- SnGe₄ in R3m, at 6 GPa: SOGGA (remark: doubtful: the average over energy may be far from the value at the Fermi level itself, and can even change the other way) DOS within ~0.2 eV of EF 0.070 states/eV per atom
- Mo₂Ru₄IrAl in R3̄m: HSE06 DOS within ~0.2 eV of EF 0.140 states/eV per atom
- PtCuIn₄ in I422: HSE06 (remark: doubtful) DOS within ~0.2 eV of EF 0.327 states/eV per atom
- HfPt2Au in I4/mmm, -1% biaxial strain in the (001) plane: HSE06 DOS within ~0.2 eV of EF 0.243 states/eV per atom, average Fermi velocity 8.163 10⁵ m/s, E(ε) − E(0) 2.880 meV/atom, average in-plane normal stress (+ tensile, − compressive) -3.095 GPa